First-principles data

1. monoclinic Ba₂FeV₂O₉ in P2₁/m, monoclinic: r2SCAN+U on-site magnetic moment m_Fe 3.35 μB
2. monoclinic CuAg₂Zn₄ in C2/m, monoclinic: r2SCAN meta-GGA L* (CIELAB colour) 92, redness (a*) -2, b* 6, chroma C* 6
3. orthorhombic MgMn₂O(PO₄)₂ in Pnma, orthorhombic: r2SCAN+U shifted to the HSE06 gap static refractive index n(0) 1.86, electronic dielectric constant 3.45, index of refraction at 589 nm 1.95, optical birefringence (λ → ∞) 0.150, refractive-index anisotropy at 589 nm 0.180, E_onset (direct absorption, α = 1/μm) 2.94 eV
4. C11H8IN3O in P-1: r2SCAN+rVV10 shifted to the HSE06 gap refractive index at 589 nm for light polarized at 23° to b 1.61, refractive index at 589 nm in a direction 18° from the a axis 2.00, RI at 589 nm (32° from the c axis) 2.34
5. trigonal silicon phosphide in P-3m1, trigonal: r2SCAN+SOC SOC-induced valence-band spin splitting 0.00 meV, spin-splitting parameter α of the valence band 0.00 eV Å, conduction-band spin splitting 0.00 meV, conduction-band spin-splitting coefficient α 0.00 eV Å
6. hexagonal Y₃Mg₃Ir₂Zn in P-62m, hexagonal: r2SCAN meta-GGA average Y Bader charge 1.60 e, average Mg Bader charge 1.39 e, average Ir Bader charge -3.04 e, average Zn Bader charge -2.88 e
7. rhombohedral Mn₂Co₄GaSn in R-3m, rhombohedral: r2SCAN meta-GGA average volume per atom 12 Å³/atom
8. CaHfV2O8 in I-4m2: r2SCAN shifted to the HSE06 gap static refractive index n(0) 2.10, electronic dielectric constant 4.42, index of refraction at 589 nm 2.16, optical birefringence (λ → ∞) 0.181, refractive-index anisotropy at 589 nm 0.196, constringence 25
9. tetragonal Hf₃Te₂ in I4/mmm, tetragonal: r2SCAN+rVV10 density of states at the Fermi level 0.38 per eV per atom
10. tetragonal HfNiGe₂ in P4/nmm, tetragonal: r2SCAN meta-GGA mean Hf Bader volume 13.8 Å³, mean Ni Bader volume 12.3 Å³, mean Ge Bader volume 18.5 Å³
11. orthorhombic C₇H₄BrF₂NO in P2₁2₁2₁, orthorhombic: r2SCAN+rVV10 E(VB) − E(VB−1) 0.00 eV
12. cubic La₂Ti₃O₉ in I23, cubic: r2SCAN meta-GGA mean La Bader volume 19.9 Å³, mean Ti Bader volume 6.8 Å³, mean O Bader volume 13.4 Å³